First-principles data

Crystal & System & Method & Remark & Result \\
\hline
hydroxylated wz-ZnO(0001) (5.6 μ-OH nm⁻²) & surface O atom (bonded to Zn, and to Zr of the adsorbate; 0.5 Å above the adsorbate-free surface's top heavy atom) beside the adsorbed product of the step O-H* + ZrCl4 → O-ZrCl3* + HCl, coverage 0.92 × 10¹⁴ cm⁻² & r2SCAN ΔSCF on r2SCAN+rVV10 geometries & its lab check passed, but had no case like this; the slab has an unscreened polarization field; the product may have lower forms & ΔBE_final(O 1s) vs. substrate peak 0.18 eV \\
α-quartz silica & silicon interstitial, charge +4, atom: O with 3 Si at 1.73 to 1.80 Å, 1.8 Å from the defect & r2SCAN ΔSCF & such values missed their lab check & final-state contribution to the O 1s core-level shift relative to the perfect crystal -0.30 eV \\
orthorhombic HfO$_{2}$(100) film on an amorphous SiO$_{2}$ substrate & added O atom (bonded to 2 Si at 1.60 to 1.66 Å with an angle of 130°; 4.1 Å into the amorphous SiO2 from the interface) at interstitial O (charge -2; 4.1 Å into the amorphous SiO2 from the interface) in a stack & PBEsol ΔSCF on HSE06 geometries & atoms' shifts narrowly missed their lab check; one small model of the interface; atoms move off their sites; includes this model's interface dipole & final-state (screening) component of the O 1s binding-energy shift with respect to the mean peak position inside the orthorhombic HfO$_{2}$ without the defect 1.56 eV \\